formula & space group & method & result \\
\hline
AgCuF4 & I4/mcm & r2SCAN shifted to the HSE06 gap & refractive index at long wavelengths 2.79; electronic permittivity 7.79; refractive index at 589 nm 3.23; birefringence at long wavelengths 0.563; birefringence at 589 nm 0.220; onset of direct absorption at 1 per μm 1.27 eV \\
Li$_{3}$FeV(PO$_{4}$)$_{2}$(OH)$_{2}$ & No. 1 & r2SCAN+U & largest spin moment within a sphere 3.48 μB \\
Rb$_{4}$P$_{2}$O$_{7}$ & No. 194 & r2SCAN meta-GGA & volume 19 Å³ per atom \\
Tl$_{2}$V$_{8}$O$_{21}$ & No. 12 & r2SCAN meta-GGA & mean Bader basin volume (Tl) 27.5 Å³; mean Bader basin volume (V) 6.7 Å³; mean Bader basin volume (O) 14.1 Å³ \\
SrPbSiS$_{4}$ & No. 11 & r2SCAN+rVV10 & mean electron mass 0.90 electron masses \\
CsTlV$_{2}$O$_{6}$ & No. 15 & r2SCAN meta-GGA & electrons per atom (filled shells, Cs 5p) 5.9; band centre from the valence band top (filled shells, Cs 5p) -6.19 eV; electrons per atom (filled shells, Tl 6s) 1.8; band centre from the valence band top (filled shells, Tl 6s) -2.38 eV; electrons per atom (filled shells, Tl 6p) 0.5; band centre from the valence band top (filled shells, Tl 6p) -2.88 eV \\
BaIn2As2 & P63/mmc & r2SCAN+rVV10 & quadrupole coupling size (In) 189 MHz; highest NQR line (In) 31.5 MHz; field gradient Vzz (As) -8.36 ×10²¹ V/m²; field gradient's asymmetry (As) 0.00; quadrupole coupling size (As) 62.9 MHz; highest NQR line (As) 31.5 MHz \\
Sc$_{2}$Ga$_{8}$Al & No. 123 & r2SCAN meta-GGA & resistivity times mean free path along worst axis 15.4 ×10⁻¹⁶ Ω m² \\